Within PBEsol + Landauer transport, the Σ43 (335)[1-10] symmetric tilt grain boundary in rock-salt TaC (remark: the same calculation in r2SCAN missed its lab check on pure metals' clean boundaries) is found to have an area-specific resistance of 1.12 fΩ m², a mean electron reflectivity of 55.6 % and a Landauer conductance per unit area of 0.4978 ×10¹⁵ S/m².
the Σ3 (111)[1-10] symmetric tilt grain boundary in rock-salt TiC was studied in PBEsol + Landauer transport (remark: the same calculation in r2SCAN missed its lab check on pure metals' clean boundaries), where its area-specific resistance equals 5.07 fΩ m², its mean electron reflectivity equals 62.6 % and its Landauer conductance per unit area equals 0.1234 ×10¹⁵ S/m².
the Σ3 asymmetric tilt grain boundary in face-centred cubic iridium that joins an (441) plane to an (225) plane about the [1-10] tilt axis was studied in r2SCAN + Landauer transport (remark: this method missed its lab check; may not be converged), where its area-specific resistance equals 0.279 fΩ m², its mean reflection coefficient for electrons arriving from the (441) grain equals 35.6 %, its mean reflection coefficient for electrons arriving from the (225) grain equals 36.4 % and its Landauer conductance per unit area equals 1.289 ×10¹⁵ S/m².
Within PBEsol + Landauer transport, the Σ17 (223)[1-10] symmetric tilt grain boundary in CsCl-type RuAl (remark: the same calculation in r2SCAN missed its lab check on pure metals' clean boundaries) is found to have an area-specific resistance of 0.873 fΩ m², a mean electron reflectivity of 54.7 % and a Landauer conductance per unit area of 0.6258 ×10¹⁵ S/m².
the bcc-Mo(001)/hcp-Ru(10-10) interface (listed from the bottom up, matched at 7:6 surface cells, strained by up to 1.5%, each crystal's close-packed rows turned from the last one's by 11°) was studied in r2SCAN + Landauer transport (remark: this method missed its lab check; an idealized interface; it has moments that may be an artifact; a lower structure may exist), where its area-specific resistance equals 1.15 fΩ m², its mean electron reflectivity seen from the lower Mo equals 57.5 %, its average probability that an electron coming from the upper Ru is reflected equals 63.0 % and its Landauer conductance per unit area equals 0.5247 ×10¹⁵ S/m².
the hcp Ru(0001) / 7 O atoms per nm² / hcp Ru(0001) junction (listed from the bottom up, close-packed rows parallel) was studied in LAK + Landauer transport (remark: the same calculation in r2SCAN missed its lab check on sharp joins of pure metals; an idealized interface; a lower structure may exist), where its area-specific resistance equals 0.440 fΩ m², its mean electron reflectivity equals 42.9 % and its Landauer conductance per unit area equals 0.9753 ×10¹⁵ S/m².
Within PBEsol + Landauer transport, the Ir-rich planar antiphase boundary with habit plane (1 0 0) and shift vector 1/2[1 -1 1] in IrAl with the CsCl structure (remark: the same calculation in r2SCAN missed its lab check on pure metals' clean boundaries) is found to have an area-specific resistance of 11.8 fΩ m², a mean electron reflectivity of 80.2 % and a Landauer conductance per unit area of 0.06804 ×10¹⁵ S/m².
the Σ79 (10 7 3)[-111] symmetric tilt grain boundary in bcc W was studied in r2SCAN + Landauer transport (remark: this method missed its lab check; may not be converged), where its area-specific resistance equals 1.31 fΩ m², its mean electron reflectivity equals 52.0 % and its Landauer conductance per unit area equals 0.3969 ×10¹⁵ S/m².